Calculated properties

At the r2SCAN level, U2AsN2 (space group P-3m1) shows a bare intraband plasma frequency ħω_p of 1.22 eV, a lowest-energy plasmon of 16.47 eV, a solar absorptivity of the opaque material of 59 %, a visible light transmission (VLT) through a 10 nm film of 28 %, an energy width ΔE of the hyperbolic window of 0.00 eV and an interband ε_2 averaged over 800–2500 nm of 13.
According to r2SCAN, AgBaZn₃ (space group Fmm2, no. 42) has a bare intraband plasma frequency ħω_p of 4.36 eV, a lowest bare plasma energy over all polarisations of 3.53 eV, a lowest-energy plasmon of 9.50 eV, a localized surface plasmon resonance quality factor −ε_1/ε_2 at 633 nm of 0.82, a solar absorptivity of the opaque material of 29 % and a visible light transmission (VLT) through a 10 nm film of 26 %.